First-principles data

| compound | space group | functional | remark | energy of mixing ΔE_mix (reference states: Sc2Se2Te and Al2Se2Te, both in space group Immm) [meV/atom] |
|---|---|---|---|---|
| ScAlSe2Te | Imm2 | rVV10 | doubtful: it includes the strain energy of another functional's geometry | 32.63 |